Computed values

crystal  case  method  result
transition state in the aqueous oxidation of the Ge-H bond of GeH(GeH3)2-H (a cluster model of germanium) by H2O2  3 further explicit waters, etchant at 1 mol/L, one-step oxidation; at this point: Ge-O forms, H-O forms, Ge-H breaks, O-O breaks and 4 H transfers  B3LYP-D4/C-PCM  Ge(central)–H(leaving) bond length 1.670 angstrom; unsigned wavenumber of the imaginary mode 868 cm-1; germanium–oxygen separation along the forming bond 2.954 angstrom; angle between the forming bond and the leaving-group bond 9 °
intermediate in the aqueous cleavage of the Ge-H bond of Ge(OH)3-H by HF2⁻  3 further explicit waters, etchant at 1 mol/L, associative path; at this point: adduct  B3LYP-D4/C-PCM  Ge(central)–H(leaving) bond length 1.529 angstrom; new-bond length d(Ge–F) 1.930 angstrom; new bond–leaving group bond angle 90 °
the gas-phase insertion GeH4 + SiH2 → GeH3SiH3  -  ωB97X-D3(BJ)  r(Ge–H) of the reacting bond in the first reactant 1.53 angstrom; BO_Mayer(Ge–H) of the reacting bond in reactant 1 0.96; Hirshfeld charge of Ge in the first reactant 0.24 e
transition state in the aqueous cleavage of the Ge-H bond of GeH3-H by HF2⁻  3 further explicit waters, etchant at 1 mol/L, direct path with no adduct; at this point: Ge-F forms, Ge-H breaks and H transfer  B3LYP-D4/C-PCM  Ge(central)–H(leaving) bond length 1.887 angstrom; unsigned wavenumber of the imaginary mode 577 cm-1; germanium–fluorine separation along the forming bond 1.967 angstrom; angle between the forming bond and the leaving-group bond 177 °
formation of GeH3GeH3 from GeH4 and GeH2 via gas-phase insertion  -  ωB97X-D3(BJ)  r(Ge–H) of the reacting bond in the first reactant 1.53 angstrom; BO_Mayer(Ge–H) of the reacting bond in reactant 1 0.96; Hirshfeld charge of Ge in the first reactant 0.24 e
gaseous GeHMeCl2⁺  doublet, cation of: dichloro(methyl)germane  ωB97X-D3(BJ)  centre-to-ligand Ge–H distance 1.515 angstrom; R_Ge–C 1.906 angstrom; centre-to-ligand Ge–Cl distance 2.208 angstrom; C–Ge–Cl valence angle 113 °; C–Ge–H valence angle 128 °; Cl–Ge–Cl angle 73 °
first intermediate in the aqueous cleavage of the Ge-H bond of Ge(GeH3)2F-H (a cluster model of germanium) by OH⁻  3 further explicit waters, etchant at 1 mol/L, associative path; at this point: adduct  B3LYP-D4/C-PCM  Ge(central)–H(leaving) bond length 1.536 angstrom; new-bond length d(Ge–O) 1.938 angstrom; new bond–leaving group bond angle 92 °
intermediate in the aqueous oxidation of the Ge-H bond of Ge(GeH3)F2-H (a cluster model of germanium) by H2O2  3 further explicit waters, etchant at 1 mol/L, multistep oxidation; at this point: adduct  B3LYP-D4/C-PCM  Ge(central)–H(leaving) bond length 1.533 angstrom; new-bond length d(Ge–O) 1.911 angstrom; new bond–leaving group bond angle 113 °